DFT results

SevenNet-l3i5 (machine-learned potential) predicts that SnGeSeTe(112̄0) (R3m) (4.2 Å film) has a surface energy of 0.2 J/m².

r2SCAN+D3(BJ)-ATM gives the (010) facet of HfVO₄ (hafnium vanadium oxide) (P2/c) (5.1 Å film) (remark: doubtful: it includes the strain energy of another functional's geometry) a surface energy of 1.0 J/m².

MACE-MPA-0 (machine-learned potential) gives the (110) facet of Hf-Nb-Mo compound HfNb₂Mo₈ (C2/m) (9.3 Å film) a surface energy of 3.0 J/m².

r2SCAN gives the (010) surface of Zr3S (Cmcm) (15.0 Å film) a surface energy of 1.9 J/m².

HSE06 predicts that the (001) surface of Ag2PO4 (Fddd) (14.8 Å film) (remark: doubtful: it includes the strain energy of another functional's geometry) has a surface energy of 0.6 J/m².

PBEsol gives the (010) surface of Ca2FeReO6 (P21/c) (11.1 Å film) (remark: doubtful) a surface energy of 1.2 J/m².

LDA gives the (110) surface of IrCoGa2 (P4/mmm) (6.3 Å film) (remark: doubtful: it includes the strain energy of another functional's geometry) a surface energy of 2.1 J/m².

rev-vdW-DF2 gives the (10-10) surface of MgY2Rh3 (P-3m1) (4.0 Å film) (remark: doubtful: it includes the strain energy of another functional's geometry) a surface energy of 1.7 J/m².